DFT results

Calculations on C18H24Br4I2S8 (space group C2/m, No. 12) with HSE06 yield a calculated least direct gap of 1.02 eV, a calculated band gap with spin-orbit coupling of 0.90 eV and a calculated least direct gap with spin-orbit coupling of 1.01 eV. Calculations on lead thiosilicate (space group P21/c, No. 14) with r2SCAN yield a calculated least direct gap of 2.55 eV and a calculated band gap with spin-orbit coupling of 2.07 eV.